- Hf3ReS8 (P-6m2), In substitutional on Hf (In(Hf)) (site 1 of 2), 1-in-9 replacement: PBE+D3(BJ) density of electronic states g(E) within roughly 0.4 eV on either side of the Fermi level 0.371 states/eV per atom
- TiMoTe4 (P-6m2), Sb substituting for Te (next to 3 Mo), 25% Sb: vdW-DF-C09 density of electronic states g(E) within roughly 0.4 eV on either side of the Fermi level 0.800 states/eV per atom
- TaTi3N4 (P-3m1), neutral Ta-on-Ti antisite (Ta(Ti)) (site 1 of 2), 32-site supercell: PBE density of electronic states g(E) within roughly 0.4 eV on either side of the Fermi level 0.588 states/eV per atom
- Nb2AlC MAX phase (P6_3/mmc): PBE density of electronic states g(E) within roughly 0.4 eV on either side of the Fermi level 0.371 states/eV per atom
- MoVS2Se2 (P3m1): r2SCAN+rVV10 density of electronic states g(E) within roughly 0.4 eV on either side of the Fermi level 0.144 states/eV per atom, spin polarisation near the Fermi level -35.35 %, maximum spin magnetic moment on a single atom 0.983 Bohr magnetons
- TaSiAs (P4/nmm): AM05 density of electronic states g(E) within roughly 0.4 eV on either side of the Fermi level 0.236 states/eV per atom
- Ni2B (I4/mcm), neutral B interstitial, 24-atom cell: optB86b-vdW density of electronic states g(E) within roughly 0.4 eV on either side of the Fermi level 0.471 states/eV per atom
- WHfS2Te2 (P3m1): rVV10 density of electronic states g(E) within roughly 0.4 eV on either side of the Fermi level 0.433 states/eV per atom
- PtSeTe (P3m1), Sb substitutional on Te (Sb(Te)), 1-in-9 replacement: LDA density of electronic states g(E) within roughly 0.4 eV on either side of the Fermi level 0.312 states/eV per atom
- Pd4Ni2Ge3 (Amm2): SCAN (remark: doubtful: the k-mesh, or the interpolation on it, may be too coarse) density of electronic states g(E) within roughly 0.4 eV on either side of the Fermi level 0.297 states/eV per atom
- HfMoN2 (P-6m2), C substitutional on N (C(N)), 25% C doping: r2SCAN density of electronic states g(E) within roughly 0.4 eV on either side of the Fermi level 0.471 states/eV per atom
- A15 Nb3Ga: RPBE density of electronic states g(E) within roughly 0.4 eV on either side of the Fermi level 1.243 states/eV per atom